Computed values

Task: estimate the vdW-DF-cx result for CsBrI2 (R-3m).
Answer: lowest optical phonon at the zone centre (negative if imaginary) 56.26 cm⁻¹

Q: What does r2SCAN give for ordered HgS0.5Se0.5 (I4_1/amd) (external pressure of 2 GPa)?
A: The lowest optical phonon at the zone centre (negative if imaginary) is 40.50 cm⁻¹.

Task: estimate the HSE06 result for BGaTi (P-6m2) (under biaxial strain of +1% in the (0001) plane, other dimensions fixed).
Answer: lowest optical phonon at the zone centre (negative if imaginary) 21.80 cm⁻¹

Q: What does PET-OMat-S (machine-learned potential) give for RbCrSe2 (R3m)?
A: The lowest optical phonon at the zone centre (negative if imaginary) is 45.95 cm⁻¹.

Task: estimate the SevenNet-l3i5 (machine-learned potential) result for N3NbWZr (P-3m1).
Answer: lowest optical phonon at the zone centre (negative if imaginary) -227.2 cm⁻¹

Task: estimate the HSE06 result for CuRuZn (P4/nmm) (lattice parameters set to RuCuAl values).
Answer: lowest optical phonon at the zone centre (negative if imaginary) 116.6 cm⁻¹

Q: What does HSE12s give for Cd2Fe3Si (R-3m)?
A: The lowest optical phonon at the zone centre (negative if imaginary) is 102.6 cm⁻¹.

Q: What does PET-OMAD-S (machine-learned potential) give for AuPd4 (Immm) (ε_biax = +1% in the (010) plane)?
A: The lowest optical phonon at the zone centre (negative if imaginary) is 68.68 cm⁻¹.

Task: estimate the HSE06 result for PbSiSn2 (C2).
Answer: lowest optical phonon at the zone centre (negative if imaginary) 34.74 cm⁻¹

Task: estimate the EAM (force field) result for Co4FeNi (P3m1).
Answer: lowest optical phonon at the zone centre (negative if imaginary) 63.27 cm⁻¹

Task: estimate the PET-OMat-S (machine-learned potential) result for rock-salt CTi (Fm-3m) (uniaxially strained by +1.5% along [110]).
Answer: lowest optical phonon at the zone centre (negative if imaginary) 449.1 cm⁻¹

Task: estimate the HSE06 result for Mg2ScNi3 (P4/mmm).
Answer: lowest optical phonon at the zone centre (negative if imaginary) 115.6 cm⁻¹

Q: What does r2SCAN give for CsAuF6 (R-3m) (-1% biaxial strain in the (0001) plane)?
A: The lowest optical phonon at the zone centre (negative if imaginary) is -46.38 cm⁻¹.

Task: estimate the PET-MAD-S 1.6 (machine-learned potential) result for Na2NiZnO4 (P2/m) (-1.2% uniaxial strain along [100]).
Answer: lowest optical phonon at the zone centre (negative if imaginary) 154.4 cm⁻¹

Task: estimate the r2SCAN result for CrGeN2 (P63/mmc).
Answer: lowest optical phonon at the zone centre (negative if imaginary) -343.9 cm⁻¹

Task: estimate the LDA result for Al4NSb3 (I-42m).
Answer: lowest optical phonon at the zone centre (negative if imaginary) 81.85 cm⁻¹